formula, symmetry, system, functional, remark, result
L12 Ni₃Fe, -, "(111) face, 6.1 Å thick", DFT-PBE, -, DOS within ~0.2 eV of E_F 1.015 states/eV per atom; maximum site-projected spin moment 2.980 Bohr magnetons
Hf1 O4 W1, No. 65, "(010) face, 10.4 Å thick", DFT-PBEsol, -, DOS within ~0.2 eV of E_F 0.669 states/eV per atom
Ag2 In3, No. 164, "(0001) face, 17.5 Å thick", DFT-PBEsol, doubtful, DOS within ~0.2 eV of E_F 0.343 states/eV per atom
Ag1 In1, -, "(100) thin film, approximately 7 Å thick, indexed in the unit cell of the ordered structure", rev-vdW-DF2, -, DOS within ~0.2 eV of E_F 0.493 states/eV per atom